* bare Ru(0001) surface, tricarbonyl(trimethylenemethane)ruthenium adsorbed on a full inhibitor layer of CF3COOH (bound by CF3COOH → C2O2F3* + ½ H2; 6.3 per nm²), less one molecule per cell,, supercell area of 1.57 nm²: r2SCAN+rVV10 shortest distance from the molecule's C to an inhibitor's F 2.99 Å, precursor Ru height relative to the top of the undisturbed layer (highest heavy atom) 3.8 Å, net molecular charge in the adsorbed state (Bader partitioning) 0.03 e